Formula	Symmetry	System	measured	Functional	Remark	Result
MgSc4In3	Pmma	neutral In vacancy (site 3 of 3), 32-atom cell, from the pure elements	-	MS1	doubtful: it includes the strain energy of another functional's geometry	defect formation energy 2.11 eV
CaMg2Cu4	I4/mcm	(101)-oriented surface, 11.1 Å slab	-	DFT (r2SCAN)	-	avg. NN distance r_NN 2.553 Å; slab thickness d between the centres of the outermost atoms 10.23 Å; shortest interatomic distance 2.353 Å
Ti4Al3	-	(0001) film, about 11 Å thick, with In for the outermost Al	-	DFT (r2SCAN)	doubtful: the cells may be in different spin or electronic states, so their differences needn't come from the stated change	density of states within about 0.2 eV of the Fermi energy 0.659 states/eV per atom
NaLi2AgI4	I-42m	(100) surface, 9.9 Å film	-	DFT (LDA)	-	ionization potential (IP) 5.84 eV
GaBiS2	R-3m	-	-	DFT (r2SCAN)	-	computed band gap 0.00 eV
beta-lithium aluminum hydride	-	(001)-oriented surface, 5.2 Å slab	-	HSE06+BSE	-	lowest direct exciton binding energy 1.676 eV; energy of the lowest optically active exciton 4.335 eV
BaAu2Ga2	P4/nmm	In at the Ga position (InGa) (4-fold site), on 1 of 16 sublattice sites	-	r²SCAN+SOC	doubtful: it includes the strain energy of another functional's geometry	substitutional energy 0.00 eV
TlCuHfS3	Cmcm	(110)-oriented surface, 3.5 Å slab	-	PET-OMAD-S (machine-learned potential)	-	surface energy per unit area 0.83 J/m^2
InGaAs2	Pmm2	neutral Ga vacancy (site 1 of 2), 24-atom cell	undoped Ga0.5In0.5As (alloy, F-43m): band gap = 0.75 eV	DFT (r2SCAN)	-	computed largest E_g near the Fermi energy 0.227 eV; computed E_gap (HOMO-LUMO) 0.000 eV
anti-rutile dititanium nitride	-	(110)-oriented surface, 10.4 Å slab	-	DFT (PBEsol)	-	vacuum work function 3.61 eV
La2Rh3Ge	P6_3/mmc	neutral Rh vacancy (VRh), supercell size: 36 atoms, reference: pure elements	-	DFT (PBEsol)	-	defect formation energy 1.97 eV
Zr3Al2	P42/mnm	Ti substituting for Zr (site 2 of 3), 1 in 24	-	DFT (PBEsol)	-	density of states within about 0.4 eV of the Fermi energy 1.025 states/eV per atom
YCoSb2	P4/nmm	-	-	HSE03	-	density of states within about 0.4 eV of the Fermi energy 0.412 states/eV per atom; near-E_F spin polarization -39.78 %; highest spin moment of any atom 1.743 Bohr magnetons
YNiCuZn	R3m	neutral Y on the Cu site (YCu), supercell size: 32 atoms, reference: pure elements	-	DFT (r2SCAN)	-	defect formation energy 1.30 eV
LaAuO	R-3m	(11-20)-oriented surface, 4.1 Å slab	-	vdW-DF2	-	EA 2.83 eV
TiPt5	-	thin film exposing the (100) face, ~10 Å thick, outermost Pt replaced by Ir	-	HISS	-	density of states within about 0.2 eV of the Fermi energy 0.670 states/eV per atom